First-principles data

According to r2SCAN+rVV10, the etch step (*O)4Si + HF(g) + HF(g) → (*O)3SiF + *OH + HF(g) (HF breaking the Si-O back bond, with a second HF as the proton's relay) on bare α-quartz SiO2(0001), closed by siloxane bridges (1.44 nm² slab model) has a barrier ZPE correction (referenced to the adsorbed initial state) of -0.03 eV, a zero-point vibrational energy (ZPVE) contribution to the transition state energy relative to isolated reactants of 0.11 eV, a ΔE<sub>ZPE</sub> (coadsorption of both molecules, before reaction) of 0.15 eV and a zero-point vibrational energy (ZPVE) correction to the reaction energy, with reactants and products at infinite separation of 0.09 eV. According to r2SCAN+rVV10//rev-vdW-DF2, Mo(s) formation from Mo(CH<sub>2</sub>CHCHCH<sub>2</sub>)<sub>3</sub>(g) and 3 CH<sub>3</sub>OH(g) with 6 C<sub>2</sub>H<sub>4</sub>(g) and 3 HCHO(g) as by-products (remark: this method missed its lab check, putting depositions too far uphill) has a ΔE<sub>elec</sub> of reaction of 4.22 eV, a Gibbs reaction energy at 200 °C, all gases at 1 bar each of -0.37 eV, a Gibbs reaction energy at 300 °C, all gases at 1 bar each of -1.21 eV and a Gibbs reaction energy at 400 °C, all gases at 1 bar each of -2.03 eV. According to r2SCAN+rVV10, antipolar Hf<sub>0.5</sub>Zr<sub>0.5</sub>O<sub>2</sub> (orthorhombic, Pbca, No. 61) with cation-site occupancies of 6.25% Y and 3.12% Ce and a compensating O-site vacancy fraction of 1.56% (fully relaxed Zr<sub>15</sub>Hf<sub>14</sub>Y<sub>2</sub>CeO<sub>63</sub> supercell, one special quasi-random structure) has a Q<sub>Bader</sub>(Y), mean of 2.25 e, a Q<sub>Bader</sub>(Hf), mean of 2.73 e, a Q<sub>Bader</sub>(Zr), mean of 2.69 e, a Q<sub>Bader</sub>(Ce), mean of 2.37 e and a Q<sub>Bader</sub>(O), mean of -1.35 e. At the r2SCAN+rVV10 level, a free-standing (100) slab of antipolar orthorhombic (Pbca) ZrO<sub>2</sub> with 5 cation layers (clean slab, indexed to a 10.1 × 5.3 × 5.1 Å bulk cell) (remark: not checked against measurements; it may have no barrier to the lower form; only metastable) shows an average bond distance in metal layer 1 counting from the face with the higher vacuum energy of 2.087 angstrom, an average bond distance in metal layer 2 counting from the face with the higher vacuum energy of 2.145 angstrom, an average bond distance in metal layer 3 counting from the face with the higher vacuum energy of 2.134 angstrom, an average bond distance in metal layer 4 counting from the face with the higher vacuum energy of 2.142 angstrom and an average bond distance in metal layer 5 counting from the face with the higher vacuum energy of 2.077 angstrom. At the optB88-vdW//r2SCAN+rVV10 level, the reaction O-H* + Mo(NtBu)2(NMe2)2 → O-Mo(NtBu)(NHtBu)(NMe2)2* (Mo(NtBu)2(NMe2)2 = bis(tert-butylimido)bis(dimethylamido)molybdenum) on a-Ta<sub>2</sub>O<sub>5</sub> with an OH site density of 4.7 sites/nm² (slab cell with a surface area of 1.27 nm²) (remark: r2SCAN+rVV10 missed its lab check on barriers; crowded by its periodic images; one patch of a glass that a learned potential made; the slab has a lower form) shows an apparent activation energy relative to the separated reactants of -1.42 eV. According to HSE06 hybrid DFT, Cr on Si's site in diamond cubic Si (Fd-3m) (remark: may be too deep; this method missed its lab check on levels) has an E<sub>ZPL</sub> (hole capture, initial charge -1) of 0.91 eV. According to r2SCAN+rVV10, vacancy-compensated Ga-doped Pca2₁ ZrO<sub>2</sub>, Ga on 12.5% of cation sites and vacancies on 3.12% of O sites (fully relaxed Zr<sub>28</sub>Ga<sub>4</sub>O<sub>62</sub> supercell, one special quasi-random structure) (remark: the polar phase is strongly distorted) has a V per cation of 33.68 Å³ and an average polar anion displacement relative to the fluorite structure of 0.176 angstrom. According to PBEsol + SOC + Landauer transport, the fcc Ir(111) / 1 atomic plane of bcc W(110) / fcc Ir(111) junction (bottom-to-top order, 15:14:15 commensurate interface supercell (surface cells per layer), max. strain 1.8%, layer-to-layer twist of close-packed rows 11°, then 11°, top electrode twinned with respect to the bottom one) (remark: the same calculation in r2SCAN missed its lab check on sharp joins of pure metals; an idealized interface; a layer is distorted or partly rebuilt) has a specific resistance of 1.02 fΩ m², an average electron reflection coefficient of 64.6 % and a G/A (Landauer) of 0.6346 ×10¹⁵ S/m².